HSE predicts that CoPdNi₄ [P2/m] (remark: doubtful: it relaxed to a cell whose proportions differ from the given one's by over 8%) has a D(E) averaged from about 0.4 eV below to about 0.4 eV above E_F of 0.364 states/eV per atom, a spin polarization near E_F of -44.49 % and a largest local spin magnetic moment μ_spin of 2.384 μB.

HSE gives BaCa₃ZnAg [Imm2] a D(E) averaged from about 0.4 eV below to about 0.4 eV above E_F of 0.753 states/eV per atom and a BaCa₃Zn₂–BaCa₃Ag₂ mixing energy (P4mm endmembers as reference) of 6.550 meV per atom.

HSEsol gives MgZnZr₂Rh₂ [Imma] a D(E) averaged from about 0.4 eV below to about 0.4 eV above E_F of 0.433 states/eV per atom and a MgZrRh–ZnZrRh mixing energy (P4/nmm endmembers as reference) of 3.695 meV per atom.

BLYP gives LaCo₂Ga₅ [Immm] a D(E) averaged from about 0.4 eV below to about 0.4 eV above E_F of 0.615 states/eV per atom.

N12 predicts that La₃YRh₄ [Cm] has a D(E) averaged from about 0.4 eV below to about 0.4 eV above E_F of 0.518 states/eV per atom and a LaRh–YRh mixing energy (Cmcm endmembers as reference) of 3.905 meV per atom.

SCAN predicts that Hf₂Sb [Fmmm] has a D(E) averaged from about 0.4 eV below to about 0.4 eV above E_F of 0.606 states/eV per atom.

r²SCAN gives NbMoRuNi [P-1] a D(E) averaged from about 0.4 eV below to about 0.4 eV above E_F of 0.758 states/eV per atom.

r²SCAN gives La₄Ni₂Zn₂BC [I4/mmm] a D(E) averaged from about 0.4 eV below to about 0.4 eV above E_F of 0.712 states/eV per atom and a highest Γ-point phonon frequency of the simulation cell of 760.9 cm⁻¹.

MS-B86bl gives CuAl [P2/m] a D(E) averaged from about 0.4 eV below to about 0.4 eV above E_F of 0.264 states/eV per atom.

r²SCAN predicts that Lu₂InSn₃O₆ [C2/m] ((010)-plane biaxial strain: -1%) has a D(E) averaged from about 0.4 eV below to about 0.4 eV above E_F of 0.124 states/eV per atom, a ΔE vs. the undeformed cell of 2.396 meV per atom and a mean biaxial stress (tension positive) of -2.384 GPa.

vdW-DF2 gives Mg₂HfZr₇Zn₂ [I4mm] a D(E) averaged from about 0.4 eV below to about 0.4 eV above E_F of 1.016 states/eV per atom and a MgZr₄Zn–MgHf₄Zn mixing energy (P4/mmm endmembers as reference) of -1.053 meV per atom.

SCAN gives Ti2Mo2Se5Te3 [P3m1] a D(E) averaged from about 0.4 eV below to about 0.4 eV above E_F of 0.311 states/eV per atom.

rSCAN predicts that B2 PtAl [Pm3̄m] has a D(E) averaged from about 0.4 eV below to about 0.4 eV above E_F of 0.310 states/eV per atom.

r2SCAN+rVV10 predicts that Nb₂Ni₄Al₃Ge₃ [I4/mmm] (at a pressure of 20 GPa) has a D(E) averaged from about 0.4 eV below to about 0.4 eV above E_F of 0.294 states/eV per atom.

revTPSS gives ruthenium monoaluminide [P4/mmm] a D(E) averaged from about 0.4 eV below to about 0.4 eV above E_F of 0.757 states/eV per atom.

GGA-PBEsol gives Ba2Mg2Al5Ga [C222] (remark: doubtful: it relaxed to a cell whose proportions differ from the given one's by over 8%) a D(E) averaged from about 0.4 eV below to about 0.4 eV above E_F of 0.375 states/eV per atom, a G_Hill of 32.89 GPa, a VRH Young's modulus of 80.18 GPa, a highest Γ-point phonon frequency of the simulation cell of 333.5 cm⁻¹, a BaMgGa₃–BaMgAl₃ mixing energy (I4̄m2 endmembers as reference) of 14.53 meV per atom and a ν_VRH of 0.219.

LDA (VWN) predicts that InGaSb2 [P4/nmm] has a D(E) averaged from about 0.4 eV below to about 0.4 eV above E_F of 0.401 states/eV per atom.

GGA-PBEsol gives Fe₄SbAs [Imma] a D(E) averaged from about 0.4 eV below to about 0.4 eV above E_F of 0.971 states/eV per atom, a spin polarization near E_F of -24.03 % and a largest local spin magnetic moment μ_spin of 2.535 μB.

r²SCAN predicts that Pb₃Ge₂Sn [P3m1] has a D(E) averaged from about 0.4 eV below to about 0.4 eV above E_F of 0.351 states/eV per atom.

HSE12s gives Hf2NbSe6 [R-3] a D(E) averaged from about 0.4 eV below to about 0.4 eV above E_F of 0.383 states/eV per atom.

vdW-DF2 predicts that WNbTe₄ [Amm2] has a D(E) averaged from about 0.4 eV below to about 0.4 eV above E_F of 0.504 states/eV per atom.

mBEEF gives Hf₃Co₆Al₂In [Immm] a D(E) averaged from about 0.4 eV below to about 0.4 eV above E_F of 0.462 states/eV per atom, a spin polarization near E_F of 35.53 % and a largest local spin magnetic moment μ_spin of 0.822 μB.

rSCAN predicts that TiGaN₂ [P4/mmm] has a D(E) averaged from about 0.4 eV below to about 0.4 eV above E_F of 0.347 states/eV per atom.

GGA-PBEsol gives Ti₃GaN [P4/mbm] a D(E) averaged from about 0.4 eV below to about 0.4 eV above E_F of 0.823 states/eV per atom, a G_Hill of 62.20 GPa, a VRH Young's modulus of 167.2 GPa, an elastic stiffness coefficient c11 of 289.2 GPa, an elastic stiffness coefficient c12 of 110.5 GPa and an elastic stiffness coefficient c13 of 140.8 GPa.

DFT-LDA gives MgSe2 [C2/m] a D(E) averaged from about 0.4 eV below to about 0.4 eV above E_F of 0.150 states/eV per atom.

r²SCAN gives TiMo₃S₆Te₂ [P3m1] ((0001) in-plane biaxial strain of +3%, no out-of-plane cell relaxation) a D(E) averaged from about 0.4 eV below to about 0.4 eV above E_F of 0.226 states/eV per atom.

GGA-PBEsol predicts that Mg₂Sn₄Bi₃As [Cm] has a D(E) averaged from about 0.4 eV below to about 0.4 eV above E_F of 0.393 states/eV per atom.

vdW-DF gives ZrRu3O8 [Immm] (on the lattice of TiRu3O8) a D(E) averaged from about 0.4 eV below to about 0.4 eV above E_F of 0.603 states/eV per atom.

HSEsol gives Ti3CoPt2Ge3 [R32] a D(E) averaged from about 0.4 eV below to about 0.4 eV above E_F of 0.385 states/eV per atom.

r²SCAN gives HfTiIr₂ [Imma] a D(E) averaged from about 0.4 eV below to about 0.4 eV above E_F of 0.595 states/eV per atom, a highest Γ-point phonon frequency of the simulation cell of 262.3 cm⁻¹ and a TiIr–HfIr mixing energy (Cmmm endmembers as reference) of 19.98 meV per atom.

rVV10 predicts that Hf2Ti2SSe7 [P3m1] (-1% biaxial strain in the (0001) plane) has a D(E) averaged from about 0.4 eV below to about 0.4 eV above E_F of 0.287 states/eV per atom, a ΔE vs. the undeformed cell of 1.785 meV per atom and a mean biaxial stress (tension positive) of -1.274 GPa.

r²SCAN gives Ta₂NbCN₂ [Imm2] a D(E) averaged from about 0.4 eV below to about 0.4 eV above E_F of 0.226 states/eV per atom.